Simulation summary

Calculations on an O atom (neighbours Ga at 1.91 Å (which has 4 O), Zn at 2.01 Å (4 O), Zn at 2.02 Å (4 O), In at 2.47 Å (6 O)) in amorphous In-Ga-Zn oxide (In:Ga:Zn = 3:1:1) (defect-free, quenched sample 1, 1 eV broadening, energy scale calibrated to ZnO's measured peak) with LAK with a full core hole on r2SCAN geometries (remark: such values missed their lab check; a learned potential made the glass) yield an O K-edge absorption threshold (taken at a cross-section of 0.25 Mb) of 532.05 eV, an O K-edge absorption centroid position in the 528–548 eV window of 538.26 eV, a position of the 1st of 3 absorption peaks at the O K edge of 534.3 eV, a position of the 2nd of 3 oxygen K-edge absorption peaks of 536.0 eV and an O K-edge absorption peak energy (3rd of 3 peaks) of 540.5 eV.

With r2SCAN+rVV10//rev-vdW-DF2, we obtain for SiH3SiH2SiH2 adsorbed on Si-terminated MnP-type RhSi(011) (axes b < a < c) (remark: the same calculation in rev-vdW-DF2 missed its lab check) a ΔEf [SiH4(g)/H2(g) reference] of -2.03 eV.

With r2SCAN, we obtain for the H_i–Al_Si complex in zircon-type HfSiO4 (charge 0, C1 symmetry, local vibrational mode: the 3rd highest of 4, a bend or wag of H across its bond to O, in a phonon gap) (remark: its lab check passed, but had no case like this) a Δω_harm (¹⁶O → ¹⁸O at an O site 0.98 Å from the defect H) of -5.3 cm⁻¹.

Calculations on the band of the bend of SiH bonded to two Ge and Si (2 modes per cell) at the reacting site before the step Si-H* + MoO2Cl2 → Si-MoO2Cl* + HCl on H/Si0.5Ge0.5(100)-(2×1) with two H per dimer (one on each atom) (1.2 nm² cell) with r2SCAN+rVV10 (remark: not checked against measurements; this method's intensities are noisy on Si and Ge, and weak ones by twofold or more; one random arrangement of the alloy) yield an IIR per cell (E ⊥ surface) of 0.2 km/mol.

With PBEsol ΔSCF on r2SCAN+rVV10 geometries, we obtain for a surface O atom (bonded to 3 Zr, and to C of the adsorbate; 0.4 Å below the adsorbate-free surface's top heavy atom) beside reacted hexafluorobutadiene (split into C4F4 (on O and Zr) and 2 × F (on Zr)) on ZrO2(-111) (monoclinic, clean surface) (coverage 0.75 per nm²) (remark: its lab check passed, but had no case like this; other products may be lower) an O 1s BE (vs. E_vac of the adsorbate-free surface, one-point calibration to experiment) of 537.51 eV and a XPS chemical shift of O 1s from the substrate component of 2.17 eV.

Calculations on an O atom (bonded to 2 In, 1 Ga and 1 Zn at 1.87 to 2.38 Å) in amorphous multicomponent oxide with In, Ga and Zn cations in a mole ratio of 4:2:3 (defect-free, quenched sample 2) with HSE06 on r2SCAN geometries (remark: such values missed their lab check; a learned potential made the glass) yield a NQCC C_Q for ¹⁷O of -2.51 MHz.

Calculations on the reaction Ru(C5H5)* + H2 → RuH(C5H5)* + H* (with that H on an atom that held the fragment) on amorphous HfO2 with 6.7 OH per nm², carrying the product of O-H* + RuCp2 → O-Ru(C5H5)* + CpH (1.19 nm² cell) with r2SCAN+rVV10 (remark: one patch of a glass that a learned potential made) yield a H–O separation at the saddle point for the bond that forms of 1.19 Å, a Ru–H separation at the saddle point for the bond that forms of 1.73 Å, a H-H separation in the transition state, bond broken in the reaction of 1.12 Å, a lower bound on the magnitude of the imaginary vibrational frequency at the transition state of 823 cm⁻¹ and a ZPE correction to ETS (reference: separated reactants) of 0.09 eV.

With ωB97X-D3(BJ), we obtain for gaseous BMe2(OiPr) (name: isopropoxydimethylborane) a B partial atomic charge (Hirshfeld) of 0.22 e, a Hirshfeld charge on each CH3 ligand of -0.08 e and a Hirshfeld charge of the isopropoxy group of -0.06 e.

Calculations on the dissociation of PH2* into PH* and H* on Si-terminated hexagonal MoSi2(10-11) with optB88-vdW//rev-vdW-DF2 (remark: the same calculation in rev-vdW-DF2 missed its lab check; the surface itself rearranges; the saddle is mainly another motion than the bond's breaking) yield an activation barrier relative to the adsorbed reactant of 0.78 eV.

Calculations on a Zn atom (bonded to 5 O at 2.01 to 2.27 Å) in amorphous multicomponent oxide with In, Ga and Zn cations in a mole ratio of 2:1:2 (defect-free, quenched sample 1) with r2SCAN (remark: such values missed their lab check; a learned potential made the glass) yield a zinc-67 quadrupolar coupling C_Q of -13.8 MHz and an EFG asymmetry parameter η of 0.35.

Calculations on gaseous MoF2(OH) (name: difluoro(hydroxo)molybdenum) with ωB97M-V//ωB97X-D3(BJ) (remark: a ground state's spin is unsure) yield a ΔE_relax (anion, neutral geometry → anion geometry) of -0.12 eV.

With rev-vdW-DF2//r2SCAN+rVV10, we obtain for the etch step *PtF4 + *F → PtF5(g) (the Pt is an adatom, and takes F from the terrace) on Pt(111) with a terrace F density of 0.9 per nm² (1.07 nm² cell) (remark: not checked against measurements; its electronic state is in doubt; the initial surface has a lower form) an energy change of the surface reaction up to the adsorbed products, without desorption of 0.13 eV.

Calculations on anatase TiO2 with 4 Ce for Ti in 8 formula units (one quasi-random cell, stress-free, space group P21, the ideal anatase cell's axes a ≤ b) with PBEsol on r2SCAN+rVV10 geometries (remark: this method missed its lab check; the anatase cell is probably only metastable; the anatase cell is partly reconstructed) yield an optical dielectric constant ε_opt (E ∥ a) of 6.14, a clamped-ion permittivity along the b axis of 6.14 and an electronic (ion-clamped) permittivity along c of 6.30.

Calculations on a Zn atom (bonded to 4 O; 3.96 Å from the defect) at interstitial H (charge +1; as a hydroxyl; nearest metals Ga at 2.4 Å, Zn at 2.5 Å, Zn at 2.6 Å, Zn at 2.8 Å and Ga at 2.9 Å) in amorphous In-Ga-Zn oxide (In:Ga:Zn = 1:1:2) with HSE06 on r2SCAN geometries (remark: such values missed their lab check; a learned potential made the glass) yield a zinc-67 quadrupolar coupling C_Q of -30.3 MHz.

With optB88-vdW//rev-vdW-DF2, we obtain for the reaction SiCl3I* → SiCl2I* + Cl* on Ru/Si-terminated CsCl-type RuSi(110) (remark: not checked against measurements) a reaction energy with each species adsorbed separately of -1.12 eV.

Calculations on cleavage of iodine from surface-bound SiFI2, with SiFI and I both staying adsorbed, on CoSi2(111) terminated by silicon with RPBE//rev-vdW-DF2 (remark: not checked against measurements) yield a reaction energy with each species adsorbed separately of -0.34 eV.

Calculations on gaseous V(OH)2 (name: dihydroxovanadium) with r2SCAN-D4//ωB97X-D3(BJ) (remark: not checked against measurements; a ground state's spin is unsure) yield an electron affinity E(optimized neutral) − E(optimized anion) of 0.09 eV and a vertical electron detachment energy of the anion of 0.08 eV.

Calculations on the gas-phase reaction Zn(SiH3)Cl → ZnCl + SiH3 with PBE0-D3(BJ) yield a R(Zn-Si_LG) in the reactant, LG = leaving group of 2.327 Å, a cumulative Wiberg-Mayer bond order of the leaving ligand to the remaining fragment of 0.76, a k_rel (relaxed force constant) of the bond undergoing dissociation of 145 N/m, an atoms-in-molecules (AIM) charge on the leaving ligand in the reactant of 0.02 e and an electronic dissociation energy to unrelaxed fragments of 298 kJ/mol.

Calculations on C bound to the Zr vacancy in ZrN (Fm-3m) (C next to 1 N, host N displaced off the lattice sites, including the vacancy's formation, C taken from diamond, removed Zr referred to the pure element) with PBEsol on rescaled r2SCAN geometries (remark: not checked against measurements) yield an E_sol (no ZPE) of 6.56 eV.

With CCSD(T)//ωB97X-D3(BJ), we obtain for SiH2Cl⁺ formation from gas-phase SiH2ClI (e⁻ + SiH2ClI → SiH2Cl⁺ + I + 2e⁻) (remark: not checked against measurements) a thermochemical threshold Eth(0 K) of 10.97 eV.

Calculations on the reaction [C5H4N]* + Ru(dmbd)(CO)3 → [C5H4N]Ru(dmbd)(CO)2* + CO (Ru(dmbd)(CO)3 = tricarbonyl(2,3-dimethylbutadiene)ruthenium) at a full inhibitor layer of pyridine (bound by pyridine → C5H4N* + ½ H2; 4.5 per nm²) on clean TiN(100) (1.78 nm² cell) with optB88-vdW//r2SCAN+rVV10 (remark: not checked against measurements; a structure isn't fully relaxed; from a constrained structure, not a true saddle; its electronic state is in doubt) yield an activation energy Ea referenced to the adsorbed state of 6.27 eV.

With r2SCAN+rVV10 with HSE06 band edges, we obtain for the C_Se defect in ordered GeSe0.75S0.25 (P-1) (an ordered alloy, on the 2i site with 3 Ge neighbours at a mean 2.57 Å, in the growth that favours it most, with chemical potentials relative to the elements of 0 eV for C and -0.48 eV for Se) (remark: not checked against measurements) a formation energy at the VBM for charge state 0 of 3.56 eV, a formation energy at the VBM for charge state -1 of 3.81 eV, a formation energy at the VBM for charge state -2 of 4.11 eV and a ΔHf (EF = E_VBM + Eg/2) of 2.65 eV.

With ωB97X-D3(BJ), we obtain for gaseous CrF (name: chromium monofluoride) a zero-point energy EZP of 0.039 eV and a harmonic frequency ωe of 630 cm⁻¹.

Calculations on the second transition state in the aqueous cleavage of the Si-N bond of Si(OH)3-NHSiH3 (a cluster model of silicon nitride) by HF2⁻ (3 further explicit waters, etchant at 1 mol/L, associative path; at this point: 2 H transfers) with ωB97M-V/SMD//B3LYP-D4 yield a Wiberg bond order between the central Si and the leaving N of 0.58, a central Si atomic charge (IAO) of 1.87 e and a partial charge on the leaving nitrogen from intrinsic atomic orbital analysis of -1.09 e.

Calculations on As substituting for Si at the coincidence interface of Si-terminated CoSi2(111) with two sheets of graphene (one solute atom per 1.10 nm², matched at 3:7 surface cells, rotated by 10.9°, graphene strained by 0.1% and 0.1%) with RPBE+D4 (remark: the same calculation in r2SCAN missed its lab check; an idealized interface, with no sites tried inside the graphene) yield a change in ideal work of separation per segregant atom, Rice-Wang thermodynamic model, segregant on the CoSi2 fracture surface (negative if embrittling) of 0.05 eV.

With transition-state theory on r2SCAN+rVV10, we obtain for the reaction Hf(NMe2)4 → C8H23HfN4* + H* (by C-H scission; Hf(NMe2)4 = tetrakis(dimethylamido)hafnium) at a full inhibitor layer of pivalic acid (bound by tBuCOOH → C5H9O2* + ½ H2; 3.4 per nm²) on bare Cu(111) (1.48 nm² cell, gas at 10 Pa) (remark: not checked against measurements; a product has no bond to the surface, and might desorb; assumes that the H is carried off; the inhibitors move aside, over an unknown barrier; with estimated vibrations) a log₁₀ of the net reaction rate per surface site (s⁻¹) at 150 °C, side reactions ignored of -17.3, a log₁₀ of the net reaction rate per surface site (s⁻¹) at 250 °C, side reactions ignored of -15.0 and a log₁₀ of the net reaction rate per surface site (s⁻¹) at 350 °C, side reactions ignored of -13.4.

Calculations on gaseous ZnEt2(NH3)⁺ (doublet, cation of: amminediethylzinc) with ωB97X-D3(BJ) yield a highest Hirshfeld spin population on one ethyl ligand of 0.73 and a Hirshfeld spin population of the ammine ligand of 0.01.

Calculations on zinc-blende-type Al0.75Sc0.25N alloyed with Ge, with cation-site fractions of 18.8% Ge and 6.25% compensating vacancies (stress-free, one quasi-random Al24Sc12Ge9N48 cell) with PBEsol (remark: not checked against measurements) yield an energy relative to the wurtzite phase of 63.2 meV per formula unit.

With harmonic transition-state theory on RPBE//rev-vdW-DF2, we obtain for the reaction SiH2F2* → SiH2F* + F* on Si-terminated C54-TiSi2(111) a log10 of the reverse reaction rate per site in s⁻¹ at unit coverages and 300 °C of 6.2 and a log10 of the reaction probability per gas-surface collision at 300 °C of -13.0.

Calculations on the reaction Si-O + HCl → Si-Cl + H-O of one molecule with one Si-O bond in organosilica glass (SiCOH) with Si:CH3 = 3:1 (model composition Si30C10O55H30) (at one 1.63 Å bond picked for a low product, with the attacked Si bonded to 3 O and 1 C, and the leaving O to 2 Si at an angle of 151° to the bond) with transition-state theory on r2SCAN+rVV10 (remark: not checked against measurements; the glass is a bond-switching model; rough, as the saddle's unstable mode wasn't resolved; no tunnelling or back reaction) yield a log₁₀(k0/s⁻¹) at 25 °C, with the zero-point term absorbed into the prefactor k0 of 11.6, a common logarithm of the rate constant in s⁻¹ at T = 400 °C, given a molecule neighboring the bond of 3.1, a log10 of the rate in s⁻¹, normalized per bond, at the equilibrium gas loading for 1 bar and 400 °C of -3.5, a log₁₀(k0/s⁻¹) at 400 °C, with the zero-point term absorbed into the prefactor k0 of 11.9, a common logarithm of the rate constant in s⁻¹ at T = 900 °C, given a molecule neighboring the bond of 7.0 and a log10 of the rate in s⁻¹, normalized per bond, at the equilibrium gas loading for 1 bar and 900 °C of 0.3.

With r2SCAN, we obtain for F at the Σ19 (116)[1-10] STGB in bcc Mo (one solute atom per 0.61 nm²) (remark: only its sign was checked against measurements) a change in Griffith work of interfacial separation per solute atom (Rice-Wang, negative if embrittling), solute at the energetically preferred site on either fracture surface of -2.57 eV and a change in work of separation per unit area (solute at its most stable site on either fracture surface) of -0.67 J/m^2.

Calculations on the reaction O-[C3H9Si]* + HfCl4 → O-HfCl3* + [C3H9Si]Cl at a full inhibitor layer of (dimethylamino)trimethylsilane (bound by SiMe3(NMe2) + H* → SiC3H9* + C2H7N; 2.8 per nm²) on amorphous SiO2 with 4.1 OH per 100 Å² of surface (1.45 nm² cell) with r2SCAN+rVV10 (remark: one patch of a glass that a learned potential made; the slab has a lower form) yield a length of the reacting Si–Cl bond in the transition-state structure of 2.64 Å, a length of the reacting Hf–O bond in the transition-state structure of 2.09 Å, a length of the reacting Si–O bond in the transition-state structure of 2.33 Å and a length of the reacting Hf–Cl bond in the transition-state structure of 2.44 Å.